1. As2Te2Se in P21/c, temperature: 600, bands: hse06, carriers: electrons, doping: 19: AMSET without the carriers' screening of phonons (r2SCAN's bands fitted to HSE06's, with spin-orbit coupling) Seebeck coefficient calculated with AMSET at 600 K and an electron concentration of 10¹⁹ cm⁻³ -455 μV K⁻¹, peak n-type thermoelectric power factor S²σ at 600 K from AMSET 27.9 μW/(cm K²), peak n-type thermoelectric power factor S²σ at 600 K along the most favorable axis, from AMSET 40.4 μW/(cm K²), ratio of the maximum n-type power factor along the best axis to the worst-axis power factor at the same carrier concentration (AMSET, 600 K) 2.0
2. BaSr4Ca in P-3m1: r2SCAN meta-GGA average volume per atom 54.7 Å3/atom